| Compound | Space group | System | Functional | DFT-RPBE adsorption energy Ead of molecularly adsorbed CO [eV] |
|---|---|---|---|---|
| tetragonal intermetallic Nb3Ir5(101) surface | #139 | - | RPBE | -1.74 |
| Mo3GaSi5 | I4mm | (001) surface | RPBE | -0.36 |